{"compound": "AlOs", "space_group": "No. 221", "system": "Ta diffusion via vacancies, starting from Ta on Os's site and a vacancy of Os, whose lowest pair has Ta moved to Al's site", "method": "optB86b-vdW on r2SCAN geometries", "remark": "not checked against measurements; an upper bound; activation energies built on it missed their lab check", "migration barrier in all three dimensions [eV]": 3.44, "highest saddle-point energy for solute jumps, relative to the most stable solute–vacancy pair [eV]": 2.27}
{"compound": "the reaction Al(CH3)2Cl2* + RuCl3* → Ru(CH3)Cl3* + Al(CH3)Cl2* on Al/Ru-terminated RuAl(110)", "method": "harmonic transition-state theory on optB88-vdW//rev-vdW-DF2", "remark": "the same calculation in rev-vdW-DF2 missed its lab check on barriers; close to its periodic image, so may depend on the cell's size; only an estimate, as no saddle converged", "log10 of the reverse rate constant in s⁻¹ at 300 °C, per site at unit coverages": 3.6}
{"compound": "AlN(101̄0) fully covered with Al–OH and N–H groups (one adsorbate per top-layer Al or N)", "system": "band of the bend of OH bonded to Al and Hf (the lower in wavenumber of 2 such; one mode per cell) at the reacting site after the step O-H* + Hf(NMe2)4 → O-Hf(NMe2)3* + HNMe2, 0.9 nm² cell", "method": "r2SCAN+rVV10", "remark": "noisy force constants; the product may have lower forms; less sure, as it couples to atoms that were held", "harmonic normal-mode frequency [cm-1]": 597, "harmonic frequency with H replaced by D [cm-1]": 429}
{"compound": "gaseous La(NCO)3⁻", "system": "doublet, anion of: tris(isocyanato)lanthanum", "method": "ωB97X-D3(BJ)", "La–N distance (center to ligand) [angstrom]": 2.390, "N–La–N valence angle [degrees]": 114}
{"compound": "rutile titanium dioxide", "space_group": "No. 136", "system": "Ru-for-Ti substitution, charge +1, spin 3/2, about D2h symmetry, nucleus: O with 3 Ti at 1.95 to 1.96 Å, 4.09 Å from the atom with the most spin, mean of 8 alike", "method": "PBEsol on HSE06 geometries", "isotropic ¹⁷O hyperfine constant A_iso [MHz]": -0.13, "A_dip(¹⁷O) (A∥ = A_iso + 2A_dip) [MHz]": -0.28, "C_Q(¹⁷O) [MHz]": 0.97, "net unpaired spin inside the atomic Voronoi polyhedron [electrons]": 0.004}
{"compound": "aqueous oxidation of the Si-Si bond of Si(OH)-Si at a corner of a ten-atom cage cut from silicon and capped with H, as on a (111) face (a cluster model of silicon) by H2SO5", "system": "3 further explicit waters, etchant at 1 mol/L, its parts already together, multistep oxidation", "method": "PBE0-D3(BJ)/SMD//B3LYP-D4", "remark": "this method missed its lab check; the change with temperature is unreliable", "log₁₀(k_TST/s⁻¹) per bond (80 °C, [preassociated etchant] = 1 M)": -1.0, "log₁₀(k_TST/s⁻¹) per bond (130 °C, [preassociated etchant] = 1 M)": -0.5}
{"compound": "zincblende gallium arsenide", "space_group": "No. 216", "system": "Pt interstitial defect, charge 0, atom: Ga with 4 As at 2.41 to 2.64 Å and 1 Pt at 2.46 Å, 2.5 Å from the defect", "method": "r2SCAN", "ground-state Bader charge of Ga [e]": 0.68, "Bader charge difference Δq of Ga (defective minus pristine crystal) [e]": 0.01}
{"compound": "perovskite SrTiO₃ with 6 Sr replaced by Ba and 6 Ti by Zr in a supercell of 8 formula units", "system": "one quasi-random cell, stress-free, space group Cm, pseudocubic axes a ≤ b ≤ c, single domain at 0 K and fixed strain", "method": "PBEsol", "remark": "the same calculation in r2SCAN+rVV10 missed its lab check; the cell is polar, so this may be a frozen ferroelectric's response; omits the quantum motion that keeps real SrTiO3 non-polar", "lowest principal value of the static dielectric constant κ": 48.4, "second-largest principal static dielectric constant": 82.4, "highest principal value of the static permittivity tensor": 100}
{"compound": "near-interface N_O with added H in a-SiO₂/a-InGaZnO₄ (model 2)", "system": "3.5 Å into the amorphous InGaZnO4 from interface 2", "method": "HISS", "remark": "one site in one model; includes a wider rearrangement of the stack; the passivant doesn't stay bonded at the defect; its depth differs with its charge; not checked against measurements", "binding energy with respect to atomic H (positive = exothermic binding), q = +3 → +3 [eV]": 3.45}
{"compound": "reaction WH2Cp2(g) + 10 HCOOH(g) → W(s) + 20 CO(g) + 16 H2(g)", "method": "optB88-vdW//rev-vdW-DF2", "remark": "this method missed its lab check, putting depositions too far uphill", "E_elec(products) − E_elec(reactants) [eV]": 21.43, "Δ_rG at 200 °C, p_i = 1 bar for every gas [eV]": 0.76, "Δ_rG at 300 °C, p_i = 1 bar for every gas [eV]": -2.71, "Δ_rG at 400 °C, p_i = 1 bar for every gas [eV]": -6.20}
{"compound": "anatase TiO2 (I41/amd) with H on 3.12% of the O sites (1.8×10²¹ cm⁻³)", "system": "periodic array of neutral dopants, at the undoped r2SCAN lattice, no spin-orbit coupling", "method": "HSE06 on r2SCAN geometries", "remark": "not checked against measurements", "Fermi level position above the CBM (pristine host, same electron density, compensating jellium) [eV]": 0.540}
{"compound": "near-interface N_O in an a-Al₂O₃/a-InGaZn₄O₇ stack", "system": "2.2 Å into the amorphous InGaZn4O7 from interface 1", "method": "HISS", "remark": "one site in one model; a metastable level in HSE06; the same calculation in HSE06 missed its lab check", "defect level (+1/0) above E_V of a-InGaZn₄O₇ [eV]": 1.14}
{"compound": "BiSbTe₃", "space_group": "No. 10", "system": "Ba-for-Bi substitution, an ordered alloy", "method": "r2SCAN+rVV10 with HSE06 band edges + a hydrogenic model with r2SCAN's band mass", "remark": "an unsure finite-size correction; spin-orbit coupling matters here, and is left out; this method missed its lab check", "(0/-) charge transition level above the VBM [eV]": 0.00, "(0/-) charge transition level below the CBM [eV]": 0.60}
{"compound": "amorphous In-Ga-Zn-O (In:Ga:Zn = 2:3:1)", "system": "O atom (bonded to 2 In and 1 Ga; 2.46 Å from the defect) at interstitial H (charge +1; as a hydroxyl; nearest metals In at 2.5 Å, In at 2.6 Å, In at 2.8 Å, In at 2.9 Å and Ga at 3.1 Å)", "method": "HSE06 on r2SCAN geometries", "remark": "such values missed their lab check; a learned potential made the glass", "NQCC C_Q for ¹⁷O [MHz]": 5.88}
{"compound": "the gas-phase abstraction Al(CH3CH(CH3)O)(CH3)2 + Cl → Al(CH3C(CH3)O)(CH3)2 + HCl", "method": "PBE0-D3(BJ)//ωB97X-D3(BJ)", "enthalpy of reaction at 298 K [kJ/mol]": -56.0}
{"compound": "reaction ScCp3(g) + 5/2 SiH2Cl2(g) → ScSi(s) + 3 CpH(g) + 3/2 SiHCl3(g) + 1/2 HCl(g)", "method": "rev-vdW-DF2", "remark": "this method missed its lab check, putting depositions too far uphill", "E_elec(products) − E_elec(reactants) [eV]": 1.72, "Δ_rG at 200 °C, p_i = 1 bar for every gas [eV]": 0.71, "Δ_rG at 300 °C, p_i = 1 bar for every gas [eV]": 0.48, "Δ_rG at 400 °C, p_i = 1 bar for every gas [eV]": 0.27}
{"compound": "bixbyite yttria", "system": "pair made of a Si-for-Y substitution and a Zr-for-Y substitution, charge -2, on the Y site with 6 O at 2.25 to 2.33 Å and the Y site with 6 O at 2.28 Å", "method": "r2SCAN", "Bader partial charge q on one yttrium atom lying 3.3 Å from the defect center [e]": 2.15, "avg. Bader charge (2 O sites, 3.4 Å from defect center) [e]": -1.44, "Bader partial charge q on one yttrium atom lying 3.8 Å from the defect center [e]": 2.07, "Bader partial charge q on one yttrium atom lying 4.1 Å from the defect center [e]": 2.20, "Bader partial charge q on one oxygen atom lying 4.4 Å from the defect center [e]": -1.45, "Bader partial charge q on one yttrium atom lying 4.4 Å from the defect center [e]": 2.12}
{"compound": "the reaction RhCp(CO)2* → Rh(CO)2* + (Cp)* on Rh(211) precovered with 11.2 H per nm²", "system": "1.78 nm² cell", "method": "harmonic transition-state theory on RPBE//rev-vdW-DF2", "remark": "only an estimate, as no saddle converged; may be too fast, as any rise to the separated fragments isn't counted", "log10 of the reactive sticking probability at 300 °C, assuming no blocking by the layer": -0.1}
{"compound": "a single Ti adatom on Ir(111) under 1.5% of biaxial compression", "method": "RPBE", "remark": "not checked against measurements", "minimum activation energy for surface diffusion by hopping [eV]": 0.365}
{"compound": "zirconium silicate", "space_group": "No. 141", "system": "pair made of an O monovacancy and a H interstitial defect, charge 0, spin 1/2, about Cs symmetry, nucleus: O with 1 Si at 1.63 Å and 2 Zr at 2.09 to 2.27 Å, 5.83 Å from the atom with the most spin", "method": "HSE06", "remark": "this charge is never the stable one", "atomic p spin population ρ_p (PAW sphere) [electrons]": 0.001}
{"compound": "Pb2ZrTiO6", "space_group": "R3m", "system": "Ca on Ti's site", "method": "DD-RSH-CAM", "remark": "this charge state isn't settled", "nearest-neighbor Ca-O distance (charge state +2) [angstrom]": 2.17, "off-center displacement of Ca (charge state +2) [angstrom]": 0.08, "nearest-neighbor Ca-O distance (charge state -2) [angstrom]": 2.17, "off-center displacement of Ca (charge state -2) [angstrom]": 0.01}
{"compound": "a-In₂O₃", "system": "In atom (bonded to 5 O; 2.57 Å from the defect) at interstitial H (charge +1; as a hydroxyl; nearest metals In at 2.4 Å, In at 2.6 Å, In at 2.7 Å, In at 2.9 Å and In at 3.0 Å)", "method": "r2SCAN", "remark": "not checked against measurements; a learned potential made the glass; without the cell's charged background, about 0.2 eV higher per unit of positive charge; with the core hole its sign may differ", "In 1s XPS binding energy shift (initial-state approximation) referenced to the mean of all In sites in the defect-free film [eV]": 0.40, "In 1s BE shift (initial state only, same atom, defective minus pristine) [eV]": 0.24}
{"compound": "the aqueous cleavage of the Si-Si bond of SiF3-Si(SiH3)(GeH3)2 (a cluster model of SiGe) by OH⁻", "system": "3 further explicit waters, etchant at 1 mol/L, associative path", "method": "ωB97M-V/C-PCM//B3LYP-D4", "remark": "this method missed its lab check", "free energy of intermediate 1 (adduct) at 25 °C with respect to the separated reactants [kJ/mol]": -78.1, "Gibbs free energy of TS2 (Si–Si bond cleavage) relative to the separated reactants at 25 °C [kJ/mol]": -43.9, "G(INT2) − G(separated reactants) at 25 °C (bond broken, new group on the center) [kJ/mol]": -51.8, "free energy of the third intermediate, with the bond cleaved and a new group attached to the centre, with respect to the isolated reactants at 25 °C [kJ/mol]": -35.5, "Gibbs free energy of the fourth transition state (H transfer) relative to the separated reactants at 25 °C [kJ/mol]": -32.0, "product-complex free energy at 25 °C, referenced to the free reactants [kJ/mol]": -163.0}
{"compound": "dissociation of adsorbed SiH₂Cl₂ into adsorbed SiH₂Cl and adsorbed Cl on the Si-terminated (101̄2) surface of TaSi₂ precovered with 9.2 Cl per nm²", "system": "1.53 nm² cell", "method": "optB88-vdW//rev-vdW-DF2", "remark": "the same calculation in rev-vdW-DF2 missed its lab check on clean surfaces' barriers; the layer has a lower arrangement that the search missed; the surface itself rearranges; counts from the reactant's rearranged layer; the top may be too high, as its layer is in a higher form than the reactant's; may include a further rebuilding of the surface; the layer is metastable; only an estimate, as no saddle converged", "transition-state energy relative to the gas-phase reactant [eV]": 2.64}